First-principles data

SiO2 (P6322), Al substituting for Si, 1 in 12 by DFT-PBEsol → lattice parameter along the a axis 5.135 Å, c-axis lattice parameter 8.639 Å, change in cell volume per atom 2.712 %
MoSSe (P-6m2, hexagonal), As-on-Se substitution (AsSe) (site 1 of 2), substituted fraction x = 1/12 by DFT (LDA) (remark: doubtful) → total spin moment ms of the cell 0.274 μB, largest atomic spin magnetic moment 0.035 μB
InAlSb2 (P-4m2, tetragonal), neutral vacant In site (VIn), vs. pure elements, 32 atoms/cell by PET-OMat-S (machine-learned potential) → ΔEf 2.22 eV
(0 0 1) cubic rubidium tetrahydridoborate surface (F-43m, cubic), 13.9 Å thick film by DFT-PBE → surface energy 0.09 J/m^2
Pt2Si (diplatinum silicide) (I4/mmm, tetragonal), (1 0 0) facet, 9.9 Å thick film by MACE-MPA-0 (machine-learned potential) (remark: doubtful) → surface energy 1.42 J/m^2
MgSnO2 (P21/m), (010) surface, 7.0 Å film by PBE0@PBE → theoretical minimum direct energy gap 3.467 eV
NbWSe4 (P-6m2, hexagonal) by r2SCAN+D3(BJ) → lattice parameter along the a axis 3.376 Å, c-axis lattice parameter 12.93 Å
K2WCl6 (dipotassium hexachlorotungstate) (Fm-3m, cubic) by DFT (r2SCAN) → E_f -1.53 eV atom⁻¹; vs experimental value: formation enthalpy = -1359 kJ/mol (298 K, combustion calorimetry)
(1 1 0) rock salt lead monotelluride surface, 9.1 Å thick film by DFT (LDA) (remark: doubtful: it includes the strain energy of another functional's geometry) → surface energy 0.40 J/m^2
Pb2SeTe (R-3m, rhombohedral), neutral vacant Se site (VSe), vs. pure elements, 28 atoms/cell by DFT-PBEsol (remark: doubtful) → ΔEf 2.00 eV
cubic cadmium(II) telluride by DFT-PBE → theoretical band gap 0.56 eV; vs experimental value: band gap = 1.45 eV (cubic)
2H-SiC (P63mc) by PBEsol+D3(BJ) → theoretical largest gap near EF 2.100 eV, theoretical ε(lowest unoccupied) − ε(highest occupied) 2.100 eV; vs experimental value: band gap = 3.3 eV (2H)
PbSnO3 (lead metastannate) (R3c, rhombohedral), neutral Sn antisite on the Pb site (SnPb), vs. pure elements, 30 atoms/cell by revPBE+D3(BJ) (remark: doubtful: it includes the strain energy of another functional's geometry) → ΔEf 0.28 eV
TiNb2MoSi8 (C222, orthorhombic), neutral vacant Nb site (VNb), vs. pure elements, 24 atoms/cell by MS2 (remark: doubtful: it includes the strain energy of another functional's geometry) → ΔEf 3.14 eV
(1 1 0) face-centered cubic gold surface, 7.2 Å thick film by DFT-PBEsol → DOS near EF (about ±0.2 eV) 0.325 states/eV per atom
Pb3GeSn2 (Imm2), (010) surface, 7.0 Å film by PBE+D3(BJ) (remark: doubtful: it includes the strain energy of another functional's geometry) → surface energy 0.53 J/m^2
YSi2TaO8 (I-4) by DFT-PBEsol → elastic modulus C33 317.6 GPa, elastic modulus C44 85.79 GPa, Poisson's ratio (Hill) 0.304, polycrystalline longitudinal sound velocity 7.661 km s⁻¹, transverse wave speed cT in a polycrystalline solid 4.063 km s⁻¹, Debye temperature (elastic) 629.8 K
MgSnCdZnO4 (Pmmm, orthorhombic) by DFT (r2SCAN) → DOS near EF (about ±0.4 eV) 0.108 states/eV per atom
Ga8Se5S3, 2D sheet by MS2 → conduction-band effective mass 0.36 m0
Ge2SbAuTe5 (P3m1) by PET-OMat-S (machine-learned potential) → lowest Γ-point phonon frequency excluding acoustic modes (imaginary reported as negative) -52.64 1/cm
Ga4AlAs5 (R3m), neutral Al-on-Ga antisite (site 3 of 4), 40-atom cell, from the pure elements by DFT-PBEsol (remark: doubtful) → ΔEf -0.23 eV
BaSrTiNbO6 (Pmmm, orthorhombic) by DFT (r2SCAN) → DOS near EF (about ±0.4 eV) 0.223 states/eV per atom, formation energy referenced to the P4/mmm phases of Sr2TiNbO6 and Ba2TiNbO6 2.742 meV/atom
(1 0 0) C54 titanium disilicide surface, 3.6 Å thick film by DFT-PBE (remark: doubtful: it includes the strain energy of another functional's geometry) → surface energy 1.93 J/m^2
(0 1 0) W2GeSi3 surface (Amm2, orthorhombic), 4.6 Å thick film by DFT-PBE (remark: doubtful) → DOS near EF (about ±0.2 eV) 0.786 states/eV per atom